Simulation summary

Compound; Space group; Method; ΔHf [eV/atom]
In2ZnCu2S5; Cm, monoclinic; hybrid DFT (HSE06); -0.69